First-principles data

Calculations on rubidium lead cerium bromide (RbPb₂CeBr₈) (space group #10) with r²SCAN+U shifted to the HSE06 gap yield a refractive index n for 589 nm light polarised at 38° to the c axis of 1.83, an index of refraction at 39° to the a-axis for a wavelength of 589 nm of 1.88 and a refractive index along the b axis at 589 nm of 1.89. Calculations on rubidium lanthanum neptunium oxide (Rb₃La₃NpO₈) (space group #166) with r²SCAN shifted to the HSE06 gap yield an ordinary index n_o at 589 nm (E ⊥ c) of 1.87 and a RI at 589 nm (along c) of 1.75. Calculations on C₁₈H₂₀N₄O₆ (space group #2) with r²SCAN+rVV10 shifted to the HSE06 gap yield an index of refraction at 54° to the a-axis for a wavelength of 589 nm of 1.49, an index of refraction at 39° to the a-axis for a wavelength of 589 nm of 1.88 and a refractive index at 589 nm for light polarized at 26° to b of 1.98. With r²SCAN+rVV10 shifted to the HSE06 gap, we obtain for C₂H₅N₁₁O₂ (space group #2) an index of refraction at 51° to the a-axis for a wavelength of 589 nm of 1.57, a refractive index n for 589 nm light polarised at 22° to the c axis of 1.77 and an index of refraction at 41° to the a-axis for a wavelength of 589 nm of 1.91. Calculations on Li2PmNpO6 (space group R-3) with r²SCAN shifted to the HSE06 gap yield an ordinary index n_o at 589 nm (E ⊥ c) of 2.15 and a RI at 589 nm (along c) of 2.13. Calculations on SrCaY4S8 (space group R3m) with r²SCAN+rVV10 shifted to the HSE06 gap yield an ordinary index n_o at 589 nm (E ⊥ c) of 2.28 and a RI at 589 nm (along c) of 2.24. With r²SCAN+rVV10 shifted to the HSE06 gap, we obtain for C₁₀H₁₅N₉Zn (space group #2) a refractive index n for 589 nm light polarised at 50° to the c axis of 1.67, an index of refraction at 31° to the a-axis for a wavelength of 589 nm of 1.77 and a refractive index at 589 nm for light polarized at 22° to b of 2.05. Calculations on AgV₂(PO₄)₃ (space group #167) with r²SCAN+U shifted to the HSE06 gap yield an ordinary index n_o at 589 nm (E ⊥ c) of 2.11 and a RI at 589 nm (along c) of 2.36. With r²SCAN+rVV10 shifted to the HSE06 gap, we obtain for MnIn₂SeS₃ (space group #1) a refractive index n for 589 nm light polarised at 53° to the c axis of 2.55, a refractive index at 589 nm for light polarized at 37° to b of 2.58 and a refractive index n for 589 nm light polarised at 38° to the c axis of 2.60. With r²SCAN+rVV10 shifted to the HSE06 gap, we obtain for Cs₂IrOCl₅ (space group #63) a real part of the refractive index for E ∥ a at 589 nm of 1.93, a refractive index along the b axis at 589 nm of 2.03 and a RI at 589 nm (along c) of 1.94. Calculations on C2H4ONF (space group P-1) with r²SCAN+rVV10 shifted to the HSE06 gap yield a refractive index n for 589 nm light polarised at 32° to the c axis of 1.44, a refractive index at 589 nm for light polarized at 40° to b of 1.57 and an index of refraction at 7° to the a-axis for a wavelength of 589 nm of 1.70. Calculations on potassium lead manganese bromide (KPbMnBr₆) (space group #163) with r²SCAN+U+rVV10 shifted to the HSE06 gap yield an ordinary index n_o at 589 nm (E ⊥ c) of 2.00 and a RI at 589 nm (along c) of 1.99. With r²SCAN shifted to the HSE06 gap, we obtain for NaN₂HO₆ (space group #15) a refractive index n for 589 nm light polarised at 23° to the c axis of 1.42, a refractive index along the b axis at 589 nm of 1.63 and an index of refraction at 16° to the a-axis for a wavelength of 589 nm of 1.76. Calculations on silver bismuth scandium sulfide (Ag₂BiScS₄) (space group #10) with r²SCAN shifted to the HSE06 gap with spin–orbit coupling yield a refractive index (589 nm, nearly ⊥ bc plane) of 3.94, a refractive index along the b axis at 589 nm of 4.60 and a refractive index n for 589 nm light polarised at 9° to the c axis of 5.00. With r²SCAN+U shifted to the HSE06 gap, we obtain for orthorhombic samarium cobaltite a real part of the refractive index for E ∥ a at 589 nm of 2.54, a refractive index along the b axis at 589 nm of 2.51 and a RI at 589 nm (along c) of 2.54. With r²SCAN shifted to the HSE06 gap with spin–orbit coupling, we obtain for the Cs-K-Zn-Bi compound CsK₃ZnBi₂ (space group #194) an ordinary index n_o at 589 nm (E ⊥ c) of 2.82 and a RI at 589 nm (along c) of 3.55. Calculations on Ba3GaAs3 (space group Cmce) with r²SCAN+rVV10 shifted to the HSE06 gap yield a real part of the refractive index for E ∥ a at 589 nm of 3.68, a refractive index along the b axis at 589 nm of 3.50 and a RI at 589 nm (along c) of 3.49. With r²SCAN shifted to the HSE06 gap, we obtain for lithium calcium cobalt nitride (LiCa₂CoN₂) (space group #136) an ordinary index n_o at 589 nm (E ⊥ c) of 2.89 and a RI at 589 nm (along c) of 2.82. With r²SCAN+rVV10 shifted to the HSE06 gap, we obtain for C₁₄H₂₆CoO₆ (space group #2) an index of refraction at 52° to the a-axis for a wavelength of 589 nm of 1.52, a refractive index at 589 nm for light polarized at 34° to b of 1.67 and an index of refraction at 40° to the a-axis for a wavelength of 589 nm of 1.72. Calculations on cesium protactinium uranium sulfide (Cs₂PaU₂S₆) (space group #12) with r²SCAN+rVV10 shifted to the HSE06 gap yield a refractive index along the b axis at 589 nm of 1.83, an index of refraction at 6° to the a-axis for a wavelength of 589 nm of 1.91 and a n(589 nm) nearly ⊥ ab of 2.23. With r²SCAN+U shifted to the HSE06 gap, we obtain for ZnMoF5 (space group C2/c) a refractive index n for 589 nm light polarised at 9° to the c axis of 1.58, a refractive index (589 nm, nearly ⊥ bc plane) of 1.60 and a refractive index along the b axis at 589 nm of 1.60. Calculations on CsRbB₂Cl₈ (space group #147) with r²SCAN+rVV10 shifted to the HSE06 gap yield an ordinary index n_o at 589 nm (E ⊥ c) of 1.67 and a RI at 589 nm (along c) of 1.66. Calculations on rubidium lithium hafnium selenide (Rb₂Li₂HfSe₄) (space group #12) with r²SCAN+rVV10 shifted to the HSE06 gap yield a RI at 589 nm (along c) of 2.43, a refractive index at 589 nm normal to the bc plane of 2.56 and a refractive index along the b axis at 589 nm of 2.90. Calculations on BaSiO₃ (barium metasilicate) (space group #2) with r²SCAN shifted to the HSE06 gap yield a refractive index at 589 nm for light polarized at 33° to b of 1.68, a n(589 nm) nearly ⊥ ab of 1.68 and an index of refraction at 48° to the a-axis for a wavelength of 589 nm of 1.69. Calculations on Ti₂I₃Cl (space group #31) with r²SCAN+U+rVV10 shifted to the HSE06 gap yield a real part of the refractive index for E ∥ a at 589 nm of 2.20, a refractive index along the b axis at 589 nm of 2.22 and a RI at 589 nm (along c) of 2.09. Calculations on P₃BrCl₁₄ (space group #87) with r²SCAN+rVV10 shifted to the HSE06 gap yield an ordinary index n_o at 589 nm (E ⊥ c) of 2.03 and a RI at 589 nm (along c) of 2.06. Calculations on cerium actinium nitride (CeAc₂N₃) (space group #36) with r²SCAN shifted to the HSE06 gap yield a real part of the refractive index for E ∥ a at 589 nm of 2.08, a refractive index along the b axis at 589 nm of 1.98 and a RI at 589 nm (along c) of 2.06. With r²SCAN+rVV10 shifted to the HSE06 gap, we obtain for GeO (germanium monoxide) (space group #57) a real part of the refractive index for E ∥ a at 589 nm of 2.34, a refractive index along the b axis at 589 nm of 2.41 and a RI at 589 nm (along c) of 2.55. Experimentally, GeO (amorphous) has a refractive index of 1.78. With r²SCAN+rVV10 shifted to the HSE06 gap, we obtain for Sr2NCl3 (space group C2/m) a refractive index along the b axis at 589 nm of 1.77, a refractive index (589 nm, nearly ⊥ bc plane) of 1.92 and a refractive index n for 589 nm light polarised at 6° to the c axis of 2.05. Calculations on C₃₀H₂₄Cl₆N₄O₈Zn₂ (space group #2) with r²SCAN+rVV10 shifted to the HSE06 gap yield a refractive index n for 589 nm light polarised at 29° to the c axis of 1.64, an index of refraction at 43° to the a-axis for a wavelength of 589 nm of 1.87 and a refractive index at 589 nm for light polarized at 24° to b of 2.02. With r²SCAN shifted to the HSE06 gap, we obtain for Er(SeO₃)F (space group #14) a refractive index n for 589 nm light polarised at 21° to the c axis of 1.79, a refractive index along the b axis at 589 nm of 1.88 and an index of refraction at 13° to the a-axis for a wavelength of 589 nm of 1.96. With r²SCAN shifted to the HSE06 gap, we obtain for BaTa₂O₆ (barium metatantalate) (space group #12) a refractive index along the b axis at 589 nm of 1.88, a refractive index n for 589 nm light polarised at 21° to the c axis of 1.92 and an index of refraction at 43° to the a-axis for a wavelength of 589 nm of 2.02.